Calculated properties

r2SCAN gives Cu2Pd2Pt3 in C2/m a shortest Cu–Cu bond length of 2.36 Å, a dNN(Pt–Cu) of 2.56 Å and a dNN(Pd–Cu) of 2.70 Å.

HSE06 gives GdRb2S4Tb in P-3m1 (remark: 4f levels left out) a calculated lowest direct bandgap of 3.25 eV.